Simulation summary

At the transition-state theory with Eckart tunneling on r2SCAN-D4//ωB97X-D3(BJ) level, the gas-phase ligand-exchange reaction Mo(CH3)2F4 + Al(CH3)3 → Mo(CH3)3F3 + Al(CH3)2F (remark: not checked against measurements; a lower saddle may exist; overstated, as the saddle lies below the reactants; the pair may be trapped as a complex) shows a log10 of the rate constant in cm³ molecule⁻¹ s⁻¹ (100 °C, high-pressure limit) of -11.8, a log10 of the rate constant in cm³ molecule⁻¹ s⁻¹ (200 °C, high-pressure limit) of -12.7, a log10 of the rate constant in cm³ molecule⁻¹ s⁻¹ (300 °C, high-pressure limit) of -13.2 and a log10 of the rate constant in cm³ molecule⁻¹ s⁻¹ (400 °C, high-pressure limit) of -13.6. According to hybrid DFT (HSE06), an antimony-vacancy complex (VSi–SbSi) in diamond cubic silicon [Fd-3m] (lowest-energy structure taken separately for each charge) (remark: the spin is unsure) has a relaxation volume (charge -1, Fermi level at the valence band top) of -12.0 Å³, a relaxation volume (charge -1, Fermi level at the conduction band bottom) of -9.2 Å³, a slope of the formation energy with tensile biaxial strain in the (001) plane (charge -1, Fermi level at the valence band top) of 92 meV/%, a slope of the formation energy with tensile strain under uniaxial stress along [110] (charge -1, Fermi level at the valence band top, minimum over orientations) of -38 meV/% and a slope of the formation energy with tensile strain under uniaxial stress along [110] (charge -1, Fermi level at the valence band top, maximum over orientations) of 124 meV/%. At the transition-state theory on RPBE with PBEsol's prefactor level, a lone Hf adatom at an A-type step edge on the Hf(0001) surface (remark: the same calculation in r2SCAN+rVV10 missed its lab check on barriers; the slab's magnetism may be an artefact) shows a rate per path of hopping along the step's foot (25 °C) of 4.4 s⁻¹, a rate per path of hopping along the step's foot (100 °C) of 1000 s⁻¹, a rate per path of hopping along the step's foot (250 °C) of 490000 s⁻¹ and a rate per path of hopping along the step's foot (400 °C) of 1.5e+07 s⁻¹. At the optB88-vdW//rev-vdW-DF2 level, Si3H8* → SiH3SiH2SiH2* + H* over Si-terminated TaSi2(10-12) in the presence of 3.9 N(CH3)2 per nm² (A = 1.53 nm²) (remark: the same calculation in rev-vdW-DF2 missed its lab check on clean surfaces' barriers; the surface itself rearranges; the layer rearranges into a higher form than its reference, and a lower one may exist; any barrier to entering the layer is left out) shows an energy of the transition state relative to the gas-phase reactant of 0.25 eV.